Calculated properties

r2SCAN meta-GGA predicts that CoSn (space group Pnma, no. 62) has a magnetic moment of 0.00 μ_B/atom.
r2SCAN+rVV10 gives SnNb2SeS4 (space group P-1) a bulk modulus B0 of 43 GPa.
the study of a defect (r2SCAN, against HSE06's band edges, with one trapped carrier's self-interaction removed) gives substitutional As on the Se site (As_Se) in ZnBe3Se4 (space group Pmn21, no. 31) a formation energy of the defect with the Fermi level at mid-gap, under growth conditions that favour it of 0.25 eV.
r2SCAN+rVV10 predicts that Cs3Gd2I9 (space group P63/mmc, no. 194) has a D_calc of 4.78 g/cm³, an energy relative to competing phases of 4 meV per atom and an energy of cohesion of 3.42 eV atom⁻¹. In experiments on Cs3Gd2I9 (P63/mmc), the density is 4.7 g/cm³ (Ce-doped).